{"formula": "Ni₂GeSe", "sg": "Pmma", "xc": "r2SCAN+rVV10", "remark": "the magnetic order is undecided", "maximum local magnetic moment [Bohr magnetons]": 0.24, "net magnetization [T]": 0.00, "unsigned degree of spin polarisation at E_F [%]": 0.00, "FM stabilisation energy against the most favourable competing order [meV per magnetic atom]": -2}
{"formula": "CsSrMnCrN₄", "sg": "Pbcm", "xc": "r²SCAN", "remark": "the magnetic order is undecided", "maximum local magnetic moment [Bohr magnetons]": 1.03, "net magnetization [T]": 0.03, "unsigned degree of spin polarisation at E_F [%]": 48}